## NiBaGe3 (I4mm, No. 107)
MACE-MPA-0 (machine-learned potential) results
lowest optical phonon frequency at Γ (imaginary shown as negative): 100.6 1/cm

## CaRbSbBr6 (P-31m, No. 162)
PET-OMat-S (machine-learned potential) results
E_f: -1.46 eV per atom

## GaNb2 (I4/mmm, No. 139)
RPA@r2SCAN results
E_f: -0.25 eV per atom

## antifluorite magnesium germanide, +2% axial strain in the [001] direction
SevenNet-0 (machine-learned potential) results
strain-induced change in total energy: 1.520 meV/atom
applied uniaxial stress (σ > 0 for tension): 1.112 GPa

## RhMo3 (Pm-3n, No. 223), (110) plane strained biaxially by +1.5%
hybrid DFT (HSE06) results
theoretical band gap Eg: 0.00 eV

## Ru4Zr2HfGe2Si2 (Immm, No. 71), keeping the HfZr2Ni4Ge2Si2 lattice
SOGGA results
DOS near EF (about ±0.4 eV): 0.533 states/eV per atom

## Ag2CaS2 (P-3m1, No. 164)
r2SCAN+rVV10 results
volume per atom: 20.4 Å³ per atom

## L10-ordered AuFe
DFT (r2SCAN) results
lattice parameter along the a axis: 2.779 angstrom
c-axis lattice parameter: 3.896 angstrom
crystal density: 13.96 g/cm3
mean NN distance: 2.767 angstrom
shortest Au–X distance (X any atom): 2.767 angstrom